Simulation summary

PET-OMAD-S (machine-learned potential) run on ordered Sc0.125Ga0.125Al0.75N (Pm) finished: E_form = -1.38 eV per atom
SevenNet-l3i5 (machine-learned potential) run on MgSnO2 (P4/nmm) (remark: doubtful: it includes the strain energy of another functional's geometry) finished: E_form = -1.77 eV per atom
LDA run on ordered Sc0.25In0.75N (Pm) (remark: doubtful: it includes the strain energy of another functional's geometry) finished: E_form = -0.60 eV per atom
LDA run on Ge8S3Se5 (P2/m) finished: E_form = -0.30 eV per atom
LDA run on PdTl2Si2 (P-3m1) finished: E_form = 0.15 eV per atom
PBEsol run on Ga2AlN2Sb (P3m1) finished: E_form = -0.51 eV per atom
PW91 run on NiAs-type SnCu (P63/mmc) finished: E_form = -0.02 eV per atom
LAK run on Ta2S5 (Pmmn) (remark: doubtful: it includes the strain energy of another functional's geometry) finished: E_form = -0.95 eV per atom